Computed values

crystal	space group	case	theory	remark	result
the gas-phase ligand exchange AlF3 + AlH3 → AlHF2 + AlH2F	-	-	ωB97X-D3(BJ)	-	Al-F distance (reacting bond in the first reactant) 1.64 Å; Al-F Mayer bond order (reacting bond in the first reactant) 1.15; Hirshfeld charge on the Al in the first reactant 0.86 e; Al-H distance (reacting bond in the second reactant) 1.59 Å; Al-H Mayer bond order (reacting bond in the second reactant) 0.95; Hirshfeld charge on the Al in the second reactant 0.49 e
vacant O site at the 180° domain wall lying in the (010) plane of the polar o-phase (Pca2₁) of Hf0.5Zr0.5O2	-	unreversed tetragonal mode, in-register polar layers, c-layered cations, q = +1, O site (CN = 3) at nonpolar parent position (0.25, 0.75, 0.25), ADW = 53 Å² per defect, DW motion via intra-tetrahedral O displacement	HSE06 on r2SCAN+rVV10 geometries	not checked against measurements; the wall slides freely from some places; uncorrected for its images' field, which can attract the wall	highest overall climb for the wall to pass the defect (easier direction) 0.255 eV; highest overall climb for the wall to pass the defect (harder direction) 0.281 eV
sinoite (Si2N2O)	-	vacancy–vacancy complex (V_Si–V_O), charge -1, spin 1/2, about C1 symmetry, nucleus: N with 3 Si at 1.71 to 1.76 Å, 2.66 Å from the atom with the most spin	HSE06 hybrid DFT	-	isotropic ¹⁴N hyperfine coupling a 7.88 MHz; axial ¹⁴N hyperfine coupling b (A∥ = a + 2b) 2.43 MHz; quadrupole coupling eQVzz/h of ¹⁴N -2.20 MHz; field-gradient asymmetry η 0.08; net spin on the atom (in its Voronoi cell) 0.041 electrons; net s spin on the atom (in its PAW sphere) 0.003 electrons
hcp Zn	P6_3/mmc, no. 194	-	RPBE + Boltzmann transport	-	phonon-limited resistivity at 295 K (along a) 7.31 μΩ cm; phonon-limited resistivity at 295 K (along c) 10.3 μΩ cm; phonon-limited resistivity at 295 K (averaged over directions) 8.10 μΩ cm
reactant complex of the gas-phase reaction Ru(EtCp)(dmpd) + Si(OH)4 → Ru(OSi(OH)3)(EtCp) + Hdmpd	-	singlet; second reactant: a molecular model of a silanol, in a model with no Si-H; surface modeled: silica; Hdmpd: 2,4-dimethyl-1,3-pentadiene, dmpd: 2,4-dimethylpentadienyl	ωB97X-D3(BJ)	-	Ru-C distance (bond that the reaction breaks) 2.14 Å; Ru-C Mayer bond order (bond that the reaction breaks) 2.98; H-O distance (bond that the reaction breaks) 0.98 Å; H-O Mayer bond order (bond that the reaction breaks) 0.85; Ru-O distance (bond that the reaction forms) 3.55 Å; Ru-O Mayer bond order (bond that the reaction forms) 0.00
the reaction SiCl2OC(CH3)(CHC(CH3)(O))* → SiClOC(CH3)(CHC(CH3)(O))* + Cl* on Si-terminated MnP-type RhSi(011) (axes b < a < c)	-	-	harmonic transition-state theory on optB88-vdW//rev-vdW-DF2	the same calculation in rev-vdW-DF2 missed its lab check on barriers	log10 of the forward rate constant in s⁻¹ (200 °C) 10.9; log10 of the forward rate constant in s⁻¹ (300 °C) 11.3; log10 of the forward rate constant in s⁻¹ (400 °C) 11.5; log10 of the backward rate constant in s⁻¹ (300 °C, per site at unit coverages) 5.5
a free-standing (101) film of 6 cation layers cut from tetragonal (P42/nmc) Hf0.5Zr0.5O2	-	indexed on a 3.6 × 3.6 × 5.2 Å cell, Hf and Zr in alternate planes, bare, doped with 1 Sr for Hf and 1 O vacancy per 45 Å² cell, dopants in the second cation layer	r2SCAN+rVV10	not checked against measurements; the doped film is only metastable	mean effective coordination number of Sr 7.8; mean bond length of Sr 2.464 Å; mean Bader charge of Sr 1.60 e; shortest distance from Sr to O vacancy 4.02 Å; mean change in the bond vectors far from the dopants 0.03 Å
monolayer MoSe2 on a polar monolayer of CuBiP2Se6	-	2×2 on 1×1 cells, the polar layer strained to fit, the polar layer's dipole away from MoSe2, which lies on its side without the Cu	rev-vdW-DF2	not checked against measurements	valence band offset (MoSe2's edge minus the polar layer's) 0.483 eV; valence band edge of MoSe2 relative to the vacuum below the polar layer -5.188 eV